When rhombohedral TaCu3S3Te (R3m) is calculated with MACE-MPA-0 (machine-learned potential), the V/N is 22.9 Å³ per atom. We ran DFT (r2SCAN) on orthorhombic AlPt2 (Pmma) (+1.5% isotropic strain within the (001) plane) and found that its longest Al bond length in the first coordination shell is 3.020 Å and its lattice strain perpendicular to the (001) planes is -1.177 %.